Simulation summary

- α-cristobalite SiO2(101) with 4.9 single silanols per nm², C atom (in C6H17N2OZr; bonded to 3 H and N; C-N 1.45 Å) of the adsorbed product of the step O-Zr(NEtMe)3* + H2O → O-Zr(NEtMe)2(OH)* + HNEtMe (earlier: Zr(NEtMe)4 binds at O-H and loses NEtMe as HNEtMe), coverage 0.61 per nm²: HSE06 ΔSCF on r2SCAN+rVV10 geometries (remark: its lab check passed, but had no case like this; the product may have lower forms) C 1s binding energy (referenced to the vacuum level of the adsorbate-free surface, calibrated to one measured line) 291.15 eV